Simulation summary

crystal  space group  case  theory  remark  result
Li7TaO6  R3, No. 146  under biaxial strain of +1% in the (10-10) plane  r2SCAN  -  hole effective mass (harmonic mean over directions) 1.223 m0; energy difference ΔE with respect to the unstrained lattice 0.878 meV per atom; mean in-plane stress σ_∥ (positive = tensile) 2.013 GPa
BaAuF5  P-1, No. 2  -  rVV10  doubtful  hole effective mass (harmonic mean over directions) 1.060 m0
In2Ti2O7  C2/m, No. 12  -  PBEsol  doubtful  hole effective mass (harmonic mean over directions) 1.349 m0
GaAl6BN8  P3m1, No. 156  -  r2SCAN  -  hole effective mass (harmonic mean over directions) 0.744 m0
As2SnTeSe4  P1, No. 1  -  PBEsol  doubtful  hole effective mass (harmonic mean over directions) 0.480 m0
Pb2HgO2Cl2  C2/m, No. 12  -  PBEsol  -  hole effective mass (harmonic mean over directions) 0.997 m0
ScZn3AlO6  R3m, No. 160  -  rVV10  -  hole effective mass (harmonic mean over directions) 1.069 m0
Sc2GaF9  P-3m1, No. 164  -3.6% [0001] uniaxial strain, lateral dimensions fixed  GLLB-SC  doubtful  hole effective mass (harmonic mean over directions) 2.240 m0